DFT results

formula & space group & theory & shear modulus [GPa] & E-modulus [GPa] \\
\hline
Ba$_{3}$Pt$_{4}$As$_{4}$ & Immm & r2SCAN & 37 & 96 \\
NaSrFe4As4 & Cmmm & r2SCAN & 22 & 57 \\